According to PBE+rVV10L, rutile SnO2 in P42/mnm has a harmonic mean of the directional hole effective masses of 1.412 m0.